AlH3(N(CH3)3) adsorbed on Al/Sc-terminated Al3Sc(111) precovered with 6.9 Cl per nm², slab cell with a surface area of 1.16 nm² by optB88-vdW//rev-vdW-DF2 (remark: the same calculation in rev-vdW-DF2 missed its lab check on clean surfaces; an adsorbed state may be short-lived; it may split as it lands) => adsorption energy (negative if bound) -1.30 eV, change in adsorption energy from the clean surface (positive if weaker) 0.20 eV